DFT results

K2IrBr6 [C2/m] | DFT-LDA | density of states within about 0.2 eV of the Fermi energy: 0.912 states/eV per atom | largest atomic spin magnetic moment: 0.000 Bohr magnetons
Ir7In [Fm-3m], neutral Ir vacancy (next to 12 Ir), 32-atom cell, Ir-rich | PET-OMAD-S (machine-learned potential) | formation energy: 3.0 eV